Computed values

## Sr4PaN4 (C2/m)
r2SCAN+rVV10 results
E_surf for the lowest-energy termination of the most easily formed face: 0.47 J/m^2
work function Φ for the most stable facet and termination: 2.84 eV

## Ba3LaY8O16 (Pmn21)
r2SCAN results
E_surf for the lowest-energy termination of the most easily formed face: 0.78 J/m^2
work function Φ for the most stable facet and termination: 2.02 eV